Calculated properties

* VRu2Si (space group P4/mmm): GGA-PBEsol bulk modulus 280 GPa
* Al₅P₄As (space group I4̄m2, tetragonal): GFN1-xTB (tight binding) bulk modulus 69 GPa
* Ga₃B₂As₄Sb (space group R3m, rhombohedral): GGA-PBEsol bulk modulus 83 GPa
* Al₆As₅Sb (space group P3m1, trigonal): GGA-PBEsol bulk modulus 68 GPa
* intermetallic CaLiLuIn (space group F4̄3m, cubic): BEEF-vdW bulk modulus 37 GPa
* intermetallic TaIrCo (space group P6₃/mmc, hexagonal): MACE-MPA-0 (machine-learned potential) bulk modulus 320 GPa
* intermetallic ScLu₃Zr₂ (space group P6̄2m, hexagonal): SevenNet-l3i5 (machine-learned potential) bulk modulus 65 GPa
* PbSiO₄ (space group C222₁, orthorhombic): GGA-PBEsol bulk modulus 17 GPa
* tantalum niobium carbide TaNbC (space group Fmmm, orthorhombic): HSE bulk modulus 283 GPa
* InAl₃P₃Sb (space group P3m1, trigonal): HSE bulk modulus 74 GPa
* CaCdNH (space group P6₃mc, hexagonal): GGA-PBEsol bulk modulus 65 GPa
* barium gallium arsenide BaGa₂As₂ (space group R3̄m, rhombohedral): GGA-PBEsol bulk modulus 53 GPa
* KRbSrZn₂Se₄ (space group Cm, monoclinic): GGA-PBEsol bulk modulus 23 GPa
* intermetallic HfCdZn₄ (space group P4/mmm, tetragonal): PET-MAD-S 1.6 (machine-learned potential) bulk modulus 85 GPa
* francium potassium hydride Fr₂KH₃ (space group I4/mmm, tetragonal): GGA-PBEsol bulk modulus 10 GPa
* Hg₄AsP₇ (space group P1, triclinic): HSE bulk modulus 62 GPa
* magnesium lead tin selenide MgPb₃Sn₂Se₆ (space group P3m1, trigonal): PET-OMAD-S (machine-learned potential) bulk modulus 51 GPa
* calcium niobium oxide Ca₂NbO₃ (space group C2/m, monoclinic): GGA-PBEsol bulk modulus 164 GPa
* Ga2IBr3 (space group Cm): rVV10 bulk modulus 14 GPa
* BeZn₃STe₃ (space group R3m, rhombohedral): PET-MAD-S 1.6 (machine-learned potential) bulk modulus 55 GPa
* Li₂SnGeAs₂ (space group P1, triclinic): MACE-MPA-0 (machine-learned potential) bulk modulus 28 GPa
* intermetallic Sc₂HfRh₂ (space group P3̄m1, trigonal): MACE-MPA-0 (machine-learned potential) bulk modulus 114 GPa
* magnesium cadmium mercury sulfide Mg₂Cd₃HgS₆ (space group P3m1, trigonal): GGA-PBEsol bulk modulus 60 GPa
* tantalum palladium antimonide TaPd₆Sb (space group P4/mmm, tetragonal): PET-OMAD-S (machine-learned potential) bulk modulus 183 GPa